formula; system; method; remark; ionization energy shift with respect to the bare film (referenced to the bulk band edge, average of both faces) [eV]
a free-standing (112) film of 8 cation layers cut from tetragonal (P42/nmc) ZrO2; indexed on a 3.6 × 3.6 × 5.2 Å cell, with 3 H2O taken up on each face per 37 Å² cell; one-shot HSE06 on r2SCAN+rVV10 orbitals and geometries; "not checked against measurements; the bare film is only metastable; it may have no barrier to the lower form; some molecules are loosely bound and turn easily; sensitive to the arrangement of H; only metastable"; 0.14
a free-standing (001) film of 6 cation layers cut from tetragonal (P42/nmc) HfO2; indexed on a 3.6 × 3.6 × 5.2 Å cell, with 1 × (O replaced by NH) on each face per 25 Å² cell; HSE06 on r2SCAN+rVV10 geometries; "not checked against measurements; the bare film is only metastable; it may have no barrier to the lower form; sensitive to the arrangement of H; only metastable"; -1.03
a free-standing (101) film of 6 cation layers cut from rutile (P42/mnm) GeO2; 2×1 cell, with 5 HF taken up on each face per 46 Å² cell; one-shot HSE06 on r2SCAN+rVV10 orbitals and geometries; "not checked against measurements; some molecules are loosely bound and turn easily; sensitive to the arrangement of H"; 0.11
unsupported 2-cation-layer Hf₀.₅Zr₀.₅O₂ (001) slab cleaved from the tetragonal P42/nmc phase; indices based on a 3.6 × 3.6 × 5.2 Å unit cell, layered Hf/Zr ordering, 2 adsorbed H₂O per face, 26 Å² surface cell; one-shot HSE06 on r2SCAN+rVV10 orbitals and geometries; "not checked against measurements; it may have no barrier to the lower form; the bare film was held to its symmetry; sensitive to the arrangement of H; only metastable"; -1.78